{"formula": "Cu2 Ga1 In1 Se2 Te2", "sg": "C2, monoclinic", "case": "V_{Se}⁰", "xc": "r²SCAN+rVV10", "change in net magnetic moment per vacancy [μ_B]": 0.00}
{"formula": "Cs1 Se3 Te1", "sg": "P2₁/c, monoclinic", "case": "V_{Se}⁰, Se-rich chemical potentials", "xc": "r²SCAN+rVV10", "defect formation energy [eV]": 0.64}